Calculated properties

HSE06 run on CsHSe in P2₁/m, (1 1 0) surface plane, 10.8 Å film finished: ionisation energy = 4.9 eV
v2-sregTM run on CrTaC₂ in P4/mmm, (1 1 0) surface plane, 4.3 Å film (remark: doubtful) finished: net magnetization = 0.4 Bohr magnetons per atom
r²SCAN run on Sc₂Rh₅GaB₂ in P4/mbm, neutral antisite B on the Ga sublattice (B_Ga), 40-atom cell, from the pure elements finished: formation enthalpy = 2.4 eV
LDA run on chalcopyrite AgInSe₂ in I4̄2d, (1 1 0) surface plane, 8.6 Å film finished: E_vac − E_CBM = 4.8 eV
r²SCAN run on Y2PtAs2 in P63mc, (10-10) surface, 14.7 Å film finished: γ_surf = 1.4 J/m^2
r²SCAN run on Sc₂AlSi₂ in P4/mbm, neutral Si vacancy defect (v_Si), 30-atom cell finished: average outward movement of the atoms coordinating the defect site = -0.023 Å, maximum host-atom displacement = 0.096 Å
r²SCAN run on Co₄PdAl₅ in P4/mmm finished: cell parameter a = 2.811 Å, length of lattice vector c = 15.01 Å, D_calc = 6.678 g/cc, average nearest-neighbor distance = 2.471 Å, shortest interatomic distance d_min = 2.441 Å
HSE06 run on WSnS₄, Cr at the Sn position (Cr_Sn) in a sheet, 1 in 6 finished: spin polarization around the Fermi energy = 15.25 %, total spin moment ms of the cell = 0.468 μB, maximum local spin moment = 2.779 μB
HSE12s run on Co₂Ge₃O₈ in C2/m, (1 0 0) surface plane, 14.3 Å film finished: maximum local spin moment = 2.712 μB
r2SCAN-L run on Ca₃GaO in Pm3̄m, Ge at the Ga position (Ge_Ga), 1 in 8 (remark: doubtful: it includes the strain energy of another functional's geometry) finished: ΔE_sub = -0.9 eV
r²SCAN run on Sc₅Bi₂Sb₂Te in C2/m finished: D_calc = 6.426 g/cc, average nearest-neighbor distance = 2.937 Å, cell parameter a = 13.28 Å, b-axis length = 5.940 Å, length of lattice vector c = 9.387 Å, angle between the a and c axes of the conventional cell = 135.0 °
r²SCAN run on α-WB in I4₁/amd, (1 0 0) surface plane, 4.7 Å film finished: DOS near EF (about ±0.2 eV) = 0.517 states/eV per atom
PET-MAD-S 1.6 (machine-learned potential) run on LiSiGeAs₃ in Cc finished: vt (polycrystal) = 2.549 km/s, Debye temperature ΘD from the average sound velocity = 299.9 K
BLYP run on Ir₅Rh in Amm2, (1 1 0) surface plane, 4.6 Å film (remark: doubtful: it includes the strain energy of another functional's geometry) finished: γ_surf = 2.1 J/m^2
r²SCAN run on Pd₅Au₂Zn₂ in C2/m, (0 0 1) surface plane, 11.3 Å film finished: theoretical VBM–CBM gap = 0.0 eV
r²SCAN run on TaRhNi₂ in Amm2, neutral Rh vacancy defect (v_Rh), 32-atom cell finished: DOS near EF (about ±0.4 eV) = 0.475 states/eV per atom
PET-OMat-S (machine-learned potential) run on NiAuIn₂ in P3̄m1, (101̄0) surface plane, 14.4 Å film finished: γ_surf = 0.6 J/m^2
HSE12s run on Co₃PtPd₂ in C2/m, (1 0 0) surface plane, 16.4 Å film finished: DOS near EF (about ±0.2 eV) = 0.312 states/eV per atom, spin polarization around the Fermi energy = -16.02 %, maximum local spin moment = 2.606 μB
HSE06 run on RbAuSeS₂ in C2/c, (0 1 0) surface plane, 12.4 Å film finished: ionisation energy = 5.1 eV
PBEsol run on CoTi₂Si₂ in P4/mbm, (1 0 0) surface plane, 8.8 Å film finished: theoretical VBM–CBM gap = 0.0 eV
HSE06 run on Nb₃WMo₆ in P2₁/m, (0 1 0) surface plane, 4.5 Å film finished: DOS near EF (about ±0.2 eV) = 0.916 states/eV per atom
PBEsol run on Hf₃ZrO in Pm3̄m finished: bulk elastic modulus = 146 GPa
PBEsol run on KNaTl₂Cl₈ in I4̄ finished: mean high-frequency relative permittivity = 3.349, direction-averaged n(0) = 1.830
r²SCAN run on RuZn₆ in Fm3̄m, In at the Zn position (In_Zn), 1 in 24 finished: cell parameter a = 7.517 Å, average nearest-neighbor distance at the 10-coordinate dopant site = 2.740 Å, change in average atomic volume = 1.947 %